DFT results

Within PBEsol+DMFT, V2PdAuS4 (P-3m1) is found to have a maximum PM-phase persistent d-shell moment of 0.217 Bohr magnetons, a largest instantaneous d-shell magnetic moment of 1.815 Bohr magnetons and a ratio of the quasiparticle effective mass to the band mass of 1.323.

Within PBEsol+DMFT, orthorhombic NbPt₂ (Immm) (sheared by +4.5% between the [100] and [001] axes) is found to have a maximum PM-phase persistent d-shell moment of 0.096 Bohr magnetons, a largest instantaneous d-shell magnetic moment of 1.721 Bohr magnetons and a ratio of the quasiparticle effective mass to the band mass of 1.060.

Within PBEsol+DMFT, cubic VCoGe (F4̄3m) is found to have a maximum PM-phase persistent d-shell moment of 0.035 Bohr magnetons and a largest instantaneous d-shell magnetic moment of 1.848 Bohr magnetons.

Within PBEsol+DMFT, orthorhombic VMo₂TaS₈ (Pmm2) (sheared by +4.5% between the [010] and [100] axes) is found to have a maximum PM-phase persistent d-shell moment of 0.292 Bohr magnetons, a largest instantaneous d-shell magnetic moment of 1.798 Bohr magnetons and a ratio of the quasiparticle effective mass to the band mass of 1.156.

Within PBEsol+DMFT, orthorhombic BaTcN₃ (Cmcm) is found to have a maximum PM-phase persistent d-shell moment of 0.135 Bohr magnetons, a largest instantaneous d-shell magnetic moment of 1.711 Bohr magnetons and a ratio of the quasiparticle effective mass to the band mass of 1.105.

tetragonal TiSi (P4/mmm) was studied in PBEsol+DMFT, where its maximum PM-phase persistent d-shell moment equals 0.063 Bohr magnetons, its largest instantaneous d-shell magnetic moment equals 1.615 Bohr magnetons and its ratio of the quasiparticle effective mass to the band mass equals 1.131.

orthorhombic PdNiAuIn (Pmmm) was studied in PBEsol+DMFT, where its maximum PM-phase persistent d-shell moment equals 0.141 Bohr magnetons, its largest instantaneous d-shell magnetic moment equals 0.987 Bohr magnetons and its ratio of the quasiparticle effective mass to the band mass equals 1.475.

tetragonal LaRhGa₅ (P4/mmm) was studied in PBEsol+DMFT, where its maximum PM-phase persistent d-shell moment equals 0.031 Bohr magnetons, its largest instantaneous d-shell magnetic moment equals 1.164 Bohr magnetons and its ratio of the quasiparticle effective mass to the band mass equals 1.016.

Ni3ZnC (Pm-3m) (+0.8% biaxial strain in the (001) plane) was studied in PBEsol+DMFT, where its maximum PM-phase persistent d-shell moment equals 0.096 Bohr magnetons, its largest instantaneous d-shell magnetic moment equals 1.023 Bohr magnetons and its ratio of the quasiparticle effective mass to the band mass equals 1.328.

tetragonal Nb₂Tl (I4/mmm) was studied in PBEsol+DMFT, where its maximum PM-phase persistent d-shell moment equals 0.114 Bohr magnetons, its largest instantaneous d-shell magnetic moment equals 1.753 Bohr magnetons and its ratio of the quasiparticle effective mass to the band mass equals 1.132.

tetragonal TiAu₂ (I4/mmm) (uniaxially strained by +0.8% along [100]) was studied in PBEsol+DMFT, where its maximum PM-phase persistent d-shell moment equals 0.421 Bohr magnetons, its largest instantaneous d-shell magnetic moment equals 1.687 Bohr magnetons and its ratio of the quasiparticle effective mass to the band mass equals 1.484.

tetragonal MnGaGe (P4/nmm) (sheared by +0.75% between the [110] and [001] axes) was studied in PBEsol+DMFT, where its maximum PM-phase persistent d-shell moment equals 2.420 Bohr magnetons and its largest instantaneous d-shell magnetic moment equals 2.906 Bohr magnetons.

Within PBEsol+DMFT, RhCo5 (P4/mmm) (on the lattice of RhCu5) is found to have a maximum PM-phase persistent d-shell moment of 1.057 Bohr magnetons, a largest instantaneous d-shell magnetic moment of 1.723 Bohr magnetons and a ratio of the quasiparticle effective mass to the band mass of 2.841.

Within PBEsol+DMFT, tetragonal TaNb₂N₃ (P4/mmm) is found to have a maximum PM-phase persistent d-shell moment of 0.108 Bohr magnetons, a largest instantaneous d-shell magnetic moment of 1.615 Bohr magnetons and a ratio of the quasiparticle effective mass to the band mass of 1.078.

Within PBEsol+DMFT, rhombohedral MnCo₄Ga₃ (R3̄m) (under biaxial strain of -2.4% in the (0001) plane) is found to have a maximum PM-phase persistent d-shell moment of 3.320 Bohr magnetons and a largest instantaneous d-shell magnetic moment of 3.521 Bohr magnetons.

Within PBEsol+DMFT, hexagonal BaNiS₃ (P6₃/mmc) is found to have a maximum PM-phase persistent d-shell moment of 0.054 Bohr magnetons, a largest instantaneous d-shell magnetic moment of 1.029 Bohr magnetons and a ratio of the quasiparticle effective mass to the band mass of 1.050.